{"compound": "hexagonal ZrNiGa", "space_group": "#189", "system": "Y_Zr defect, 1 out of 9", "method": "PBEsol", "density of states N(E) averaged over approximately EF ± 0.4 eV [states/eV per atom]": 0.488}
{"compound": "La2PtPdP2", "space_group": "P-6m2", "system": "neutral La vacancy, 24-atom cell", "method": "r2SCAN", "density of states N(E) averaged over approximately EF ± 0.4 eV [states/eV per atom]": 0.315}
{"compound": "trigonal Ga24Al8AsN27P4", "space_group": "#156", "method": "AM05", "density of states N(E) averaged over approximately EF ± 0.4 eV [states/eV per atom]": 0.045}
{"compound": "tetragonal Zr12In3Ga", "space_group": "#123", "method": "r2SCAN", "density of states N(E) averaged over approximately EF ± 0.4 eV [states/eV per atom]": 0.866}
{"compound": "triclinic Fe2Co3NiPd2", "space_group": "#2", "method": "HSE06", "density of states N(E) averaged over approximately EF ± 0.4 eV [states/eV per atom]": 0.346, "electron spin polarization in an energy window around EF [%]": -37.91, "largest single-site spin moment (m_max) [μB]": 3.193}
{"compound": "tetragonal aluminum (Al)", "space_group": "#139", "system": "Ir_Al defect, 3.12% Ir doping", "method": "v2-sregTM", "density of states N(E) averaged over approximately EF ± 0.4 eV [states/eV per atom]": 0.391}
{"compound": "tetragonal YPt2Pd", "space_group": "#123", "system": "V_Y^{0} defect, periodic cell with 32 atoms", "method": "PBEsol", "density of states N(E) averaged over approximately EF ± 0.4 eV [states/eV per atom]": 0.808}
{"compound": "hexagonal niobium diselenide (NbSe2)", "space_group": "#194", "system": "W_Nb defect (site 1 of 2), 6.25% W doping", "method": "r2SCAN+rVV10", "density of states N(E) averaged over approximately EF ± 0.4 eV [states/eV per atom]": 0.601}
{"compound": "Mg4PtCu", "space_group": "I422", "system": "neutral Pt-on-Cu antisite, 48-atom cell", "method": "r2SCAN+SOC", "density of states N(E) averaged over approximately EF ± 0.4 eV [states/eV per atom]": 0.365}
{"compound": "nickel (Ni)", "system": "Sc_Ni defect, 1 out of 27", "method": "r2SCAN", "density of states N(E) averaged over approximately EF ± 0.4 eV [states/eV per atom]": 1.133, "electron spin polarization in an energy window around EF [%]": -72.47, "largest single-site spin moment (m_max) [μB]": 0.839}
{"compound": "C11b molybdenum digermanide", "system": "W_Ge defect, 1 out of 18", "method": "PBEsol", "density of states N(E) averaged over approximately EF ± 0.4 eV [states/eV per atom]": 0.368}
{"compound": "rhombohedral Hf6CN5", "space_group": "#148", "system": "V_C^{0} defect, periodic cell with 48 atoms", "method": "HISS", "density of states N(E) averaged over approximately EF ± 0.4 eV [states/eV per atom]": 0.198}
{"compound": "NbMo3SSe7", "space_group": "P3m1", "system": "neutral Cu interstitial, 36-atom cell", "method": "rev-vdW-DF2", "density of states N(E) averaged over approximately EF ± 0.4 eV [states/eV per atom]": 0.278}
{"compound": "SrHf3N4", "space_group": "P63/mmc", "system": "neutral N interstitial, 48-atom cell", "method": "HSE06", "density of states N(E) averaged over approximately EF ± 0.4 eV [states/eV per atom]": 0.182}
{"compound": "orthorhombic RhPt5In2", "space_group": "#55", "system": "Ir_Rh defect, 1 out of 4", "method": "r2SCAN", "density of states N(E) averaged over approximately EF ± 0.4 eV [states/eV per atom]": 0.732}
{"compound": "A15 V3Pt", "space_group": "#223", "system": "Pd_V defect, 1 out of 24", "method": "vdW-DF2", "density of states N(E) averaged over approximately EF ± 0.4 eV [states/eV per atom]": 1.208}
{"compound": "tetragonal Ba2GaBi5", "space_group": "#107", "system": "Sn_Bi defect (12-fold site), 1 out of 20", "method": "LDA", "remark": "doubtful", "density of states N(E) averaged over approximately EF ± 0.4 eV [states/eV per atom]": 0.460}
{"compound": "Y3PdAg2", "space_group": "P4/mmm", "system": "Ni substituting for Pd, 1 in 4", "method": "PBEsol", "density of states N(E) averaged over approximately EF ± 0.4 eV [states/eV per atom]": 0.771}
{"compound": "monoclinic Sc5Ir6Sn", "space_group": "#12", "method": "OFR2", "density of states N(E) averaged over approximately EF ± 0.4 eV [states/eV per atom]": 0.319}
{"compound": "tetragonal Ba2RuRhGe2", "space_group": "#115", "system": "Rh_Ru^{0} defect, periodic cell with 24 atoms", "method": "PBEsol", "density of states N(E) averaged over approximately EF ± 0.4 eV [states/eV per atom]": 0.598}
{"compound": "tetragonal CsCo2Se2", "space_group": "#139", "system": "Br_Se defect, 1 out of 10", "method": "BEEF-vdW", "density of states N(E) averaged over approximately EF ± 0.4 eV [states/eV per atom]": 0.828, "electron spin polarization in an energy window around EF [%]": 12.81, "M_tot per cell [μB]": 10.6, "largest single-site spin moment (m_max) [μB]": 1.281}
{"compound": "tetragonal Nb2VPt", "space_group": "#131", "system": "Zr_V defect, 1 out of 8", "method": "r2SCAN", "remark": "doubtful", "density of states N(E) averaged over approximately EF ± 0.4 eV [states/eV per atom]": 0.853, "electron spin polarization in an energy window around EF [%]": 5.88, "largest single-site spin moment (m_max) [μB]": 1.705}
{"compound": "hexagonal Ba4PdCuZn2", "space_group": "#187", "system": "Mg_Zn defect (next to 3 Pd), 1 out of 8", "method": "r2SCAN+rVV10", "density of states N(E) averaged over approximately EF ± 0.4 eV [states/eV per atom]": 0.849}
{"compound": "TaMo3S7Te", "space_group": "P3m1", "system": "neutral Ta-on-Mo antisite (site 3 of 3), 36-atom cell", "method": "HSE06", "density of states N(E) averaged over approximately EF ± 0.4 eV [states/eV per atom]": 0.251}
{"compound": "YZrSb", "space_group": "I4/mmm", "method": "HSE06", "density of states N(E) averaged over approximately EF ± 0.4 eV [states/eV per atom]": 0.801}
{"compound": "L12 NbRh3", "system": "Ta_Rh defect, 8.33% Ta doping", "method": "PBEsol", "density of states N(E) averaged over approximately EF ± 0.4 eV [states/eV per atom]": 0.659}
{"compound": "Y2AgAl8", "space_group": "P4/mmm", "system": "neutral Ag-on-Al antisite (site 3 of 3), 33-atom cell", "method": "PBEsol", "density of states N(E) averaged over approximately EF ± 0.4 eV [states/eV per atom]": 0.308}
{"compound": "V2MoCo", "space_group": "Fm-3m", "method": "r2SCAN", "density of states N(E) averaged over approximately EF ± 0.4 eV [states/eV per atom]": 0.771, "electron spin polarization in an energy window around EF [%]": 42.77, "largest single-site spin moment (m_max) [μB]": 1.361}
{"compound": "tetragonal CrNbCN", "space_group": "#123", "system": "H_N defect, 1 out of 8", "method": "BEEF-vdW", "density of states N(E) averaged over approximately EF ± 0.4 eV [states/eV per atom]": 0.384, "M_tot per cell [μB]": 0.002, "largest single-site spin moment (m_max) [μB]": 2.555}
{"compound": "tetragonal CrAl8", "space_group": "#139", "method": "PBEsol", "density of states N(E) averaged over approximately EF ± 0.4 eV [states/eV per atom]": 0.546, "electron spin polarization in an energy window around EF [%]": -5.21, "largest single-site spin moment (m_max) [μB]": 2.216}
{"compound": "EuRhSi3", "space_group": "I4mm", "system": "neutral Si vacancy (5-fold site), 25-atom cell", "method": "HSE06", "density of states N(E) averaged over approximately EF ± 0.4 eV [states/eV per atom]": 0.385, "electron spin polarization in an energy window around EF [%]": 15.13, "M_tot per cell [μB]": 34.47, "largest single-site spin moment (m_max) [μB]": 6.854}
{"compound": "cubic CaMgAl4", "space_group": "#216", "system": "Cd_Al defect, 6.25% Cd doping", "method": "r2SCAN", "density of states N(E) averaged over approximately EF ± 0.4 eV [states/eV per atom]": 0.481}